Computed values

Hf3O2Zr3 (space group P321), 1 + 1 superlattice / SevenNet-l3i5 (machine-learned potential) / elastic Debye temperature: 279.8 K
gallium selenide, sheet, two layers, turned 180°, Se over a hollow / PBEsol+D3(BJ) / ionization energy: 5.38 eV
C2Hf3N2Zr3 (space group R32), 1 + 1 superlattice / MACE-MPA-0 (machine-learned potential) / shear modulus (Hill average): 101.0 GPa / Young's modulus (Hill average): 261.3 GPa / elastic constant C11: 350.5 GPa / elastic constant C12: 143.1 GPa / elastic constant C13: 132.3 GPa / elastic constant C33: 377.2 GPa
Cu6N2PdRh (space group P4/mmm), 2 + 2 superlattice / BLYP / volume: 12.2 Å³ per atom
CuRh (space group R-3m), 2 + 2 superlattice / DFT (PBEsol) / density of states within about 0.4 eV of the Fermi level: 0.964 states/eV per atom / Drude plasma energy (mean over directions): 6.462 eV / Drude plasma energy (in the basal plane): 6.675 eV / Drude plasma energy (along c): 6.012 eV / resistivity times mean free path, ρλ (mean over directions): 6.195 10⁻¹⁶ Ω m² / resistivity times mean free path, ρλ (in the basal plane): 5.632 10⁻¹⁶ Ω m²
BrCs2I (space group Pmma), 4 + 4 superlattice / DFT (PBEsol) / volume: 42.3 Å³ per atom
Y3AlC (space group Pm-3m) / MS2 (remark: doubtful: it includes the strain energy of another functional's geometry) / formation energy: -0.50 eV per atom
MoNbS2Se2 (space group P3m1), 4 + 4 superlattice / PBE+D3(BJ) / density: 5.956 g/cm³ / mean distance to the nearest neighbour: 2.496 Å / lattice constant a: 3.282 Å / lattice constant c: 24.57 Å / mean distance from S to its 3 nearest neighbours: 2.445 Å / mean distance from Se to its 3 nearest neighbours: 2.546 Å